DFT results

1. Ni4AgIn in F-43m, neutral In vacancy, 24-atom cell, from the pure elements: HSE06 (remark: not the ground state; doubtful: it includes the strain energy of another functional's geometry) defect formation enthalpy ΔH_f 2.9 eV
2. tetradymite-type Sb2SeTe2 in R-3m, Ti(Sb) defect, 1 in 14: mTASK (remark: doubtful) total spin moment per cell 1 μ_B
3. Sr2SiGeS6 in Fm-3m: WC volume 21 A^3/atom
4. Sn3Si5 in P3m1: PBEsol (remark: doubtful) mean density of states in a window of roughly ±0.4 eV centred on E_F 0.198 states/eV per atom